First-principles data

With BLYP+D3(BJ), we obtain for the (100) surface of Zn5Se4Te in I-4m2 (6.1 Å film) a VBM depth below vacuum of 4.88 eV. Calculations on a neutral O interstitial in NaMnO2 in P2/c (32-atom cell, from the pure elements) with r2SCAN meta-GGA (remark: doubtful: it includes the strain energy of another functional's geometry) yield a formation enthalpy of 1.49 eV. Calculations on a freestanding sheet of ordered HfSe0.25S0.75Te in No. 156 (number of layers: 1) with PBE+D3(BJ) yield a cleavage energy of 0.43 J m⁻². With B3LYP, we obtain for a N_O center (next to 1 Cd and 3 In) in ordered Cd0.5Zn0.5In2O4 in No. 216 (with 6.25% nitrogen) a calculated max. energy gap near E_F of 0.999 eV, a calculated occupied-unoccupied gap of 0.000 eV, a total spin magnetic moment of the cell of 1 μ_B and a largest single-site spin moment (m_max) of 0.508 μ_B. Calculations on a (11-20) slab of SrInAl2Sb (strontium indium aluminum antimonide) in No. 156 (4.5 Å thick film) with DFT (PBEsol) yield a conduction band minimum below the vacuum level of 3.47 eV. Calculations on ZrSiC2 in P63mc with HSE06@PBE yield a calculated minimum vertical band gap of 1.413 eV. With DFT (PBE), we obtain for Ca4SnPbO8 (calcium tin lead oxide) in No. 10 a m_e* of 0.43 m_0. With PET-OMat-S (machine-learned potential), we obtain for a (010) slab of Ta2NbC3 (tantalum niobium carbide) in No. 71 (9.0 Å thick film) a surface formation energy of 1.16 J m⁻². With PET-OMat-S (machine-learned potential), we obtain for a Zr_Cu^{0} center in TaZrCu intermetallic in No. 107 (27-atom cell, chemical potentials of the pure elements) a formation enthalpy of 1.13 eV. Calculations on GeSi4C in No. 156 with PET-MAD-S 1.6 (machine-learned potential) yield a single-crystal elastic constant C44 of 58.37 GPa, a VRH Poisson's ratio of 0.240, a Vickers hardness (empirical model) of 9.317 GPa, an aggregate compressional wave velocity V_P of 7.583 km s⁻¹, a transverse acoustic velocity v_T in polycrystalline form of 4.435 km s⁻¹ and a Debye temperature Θ_D from the average sound velocity of 565.3 K. Measurements on BN (cubic, F-43m) find an electron affinity of -0.3 eV. Calculations on the (10-10) surface of w-BN in P63mc (4.4 Å film) with revTPSS yield a conduction band minimum below the vacuum level of 0.99 eV. With DFT (PBEsol), we obtain for a (11-20) slab of RuIr intermetallic in No. 187 (5.4 Å thick film) a DOS near E_F (about ±0.2 eV) of 1.611 states/eV per atom. Measurements on CoSi2 (Fm-3m) find a formation enthalpy of -103 kJ/mol. Calculations on fluorite-type CoSi2 in No. 225 with PW91 (remark: doubtful: it includes the strain energy of another functional's geometry) yield a formation enthalpy of -0.45 eV/atom. Calculations on a freestanding sheet of ordered Hf0.5Zr0.5Se2 in No. 11 (2-layer-thick film) with MS2 yield a VBM depth below vacuum of 5.72 eV. In the lab, Li2O (Fm-3m) shows a = 4.628 Å (antifluorite). Calculations on antifluorite Li2O with DFT (PBEsol) yield a lattice parameter along the a axis of 4.585 Å. With DFT (PBEsol), we obtain for a (001) slab of CoPdSi2 (cobalt palladium silicide) in No. 4 (9.2 Å thick film) a nearest-neighbor distance averaged over all atoms of 2.329 Å, a vertical distance between the film's topmost and bottommost nuclei of 8.082 Å and a shortest interatomic contact of 2.269 Å. Calculations on a V_S^{0} center in a sheet of Sb2STe2 (35-atom host supercell) with DFT (PBE) (remark: doubtful) yield a VBM depth below vacuum of 4.93 eV. With PBEsol+D3(BJ), we obtain for Zn4SeS3 in P-43m an aggregate compressional wave velocity V_P of 5.238 km s⁻¹, a transverse acoustic velocity v_T in polycrystalline form of 2.713 km s⁻¹ and a Debye temperature Θ_D from the average sound velocity of 333.5 K. With DFT (PBEsol), we obtain for Na2NiO2 in P-3m1 a lattice parameter along the a axis of 3.068 Å and a c-axis length of 8.326 Å. Calculations on In2Al3PAs4 in Imm2 with PET-OMAD-S+D3(BJ) (machine-learned potential) yield a bulk modulus of 69 GPa. As measured, Zr (P63/mmc) has a work function of 4.21 eV (polycrystal, thermionic). With DFT (PBEsol), we obtain for the (0001) hexagonal close-packed Zr surface (10.2 Å thick film) a work function φ of 4.29 eV. With DFT-LDA, we obtain for an In_Sb^{0} center in ordered In0.5Al0.5Sb in No. 115 (32-atom cell, chemical potentials of the pure elements) (remark: doubtful: it includes the strain energy of another functional's geometry) a formation enthalpy of 1.81 eV. Calculations on a neutral Cs vacancy (3-fold site) in Cs2Se in Pnma (24-atom cell) with HSE06 hybrid DFT yield a calculated max. energy gap near E_F of 2.695 eV, a calculated occupied-unoccupied gap of 0.229 eV, a total spin magnetic moment of the cell of 1 μ_B and a largest single-site spin moment (m_max) of 0.092 μ_B. With DFT (PBEsol), we obtain for Mg5ZnO6 in C2/m a volume per atom of 9.4 Å³/atom. With DFT-LDA, we obtain for SnHfO3 (tin hafnium oxide) in No. 148 (remark: doubtful: it includes the strain energy of another functional's geometry) a formation enthalpy of -2.80 eV/atom. Calculations on the (110) NaCl-type SnSe surface (6.3 Å thick film) with DFT (PBEsol) yield a surface formation energy of 0.56 J m⁻². Calculations on a (11-20) slab of MgSnN2 (magnesium tin nitride) in No. 160 (3.4 Å thick film) with DFT-LDA yield a surface formation energy of 1.41 J m⁻². With DFT (PBEsol), we obtain for ZrPtSi2 in Pmn21 a DOS near E_F (about ±0.4 eV) of 0.342 states/eV per atom. Experimentally, Bi2Te3 (R-3m) has an ionisation energy of 5.3 eV (photoemission threshold). With PBE+D3(BJ), we obtain for a freestanding sheet of Bi2Te3 (bismuth telluride) in No. 166 (2-layer-thick film) a VBM depth below vacuum of 4.97 eV. With DFT (PBEsol), we obtain for the (010) surface of Ga3Al2AsSb4 in Cm (4.3 Å film) a VBM depth below vacuum of 5.02 eV. With PBE+D3(BJ), we obtain for ordered Si3.5Ge1.5C2 in No. 160 (remark: doubtful: it includes the strain energy of another functional's geometry) a formation enthalpy of 0.26 eV/atom. With HSE06 hybrid DFT, we obtain for a Hf_i^{0} center in ordered PbHf0.5Ti0.5O3 in No. 99 (30-atom host supercell) (remark: doubtful) a calculated max. energy gap near E_F of 0.924 eV.